First-principles data

r2SCANh predicts that BaBi2O6 (P-31m) has a volume of 17.3 Å3/atom. r²SCAN gives the (001) surface of BaHfN2 (P4/nmm) (against: water) an IE (semilocal DFT) of 2.03 eV and an electron affinity χ from a semilocal functional of 0.33 eV.